formula	space group	system	theory	result
Ga$_{3}$Nd$_{3}$Ni$_{2}$	Cmcm	(010) face, ISPIN = 1	DFT-r2SCAN	electron work function 2.68 eV
L12 Co$_{3}$Ti	-	-	DFT-PBEsol	mass density 8.50 g/cm³; energy above the lowest-energy combination of other phases -24 meV/atom; density of states at the Fermi level 1.28 per eV per atom
C$_{4}$HfUZr$_{2}$	R3m	neutral point defect V$_\text{C}$, carbon-rich environment	DFT-r2SCAN	formation energy E$_{f}$ 1.40 eV
HfZrN	Pmn21	-	DFT-r2SCAN	modulus of rigidity 104 GPa; E-modulus 264 GPa